When cubic cadmium fluoride (111) (9.5 Å thick film) is calculated with DFT (PBE), the surface energy is 0.32 J/m2.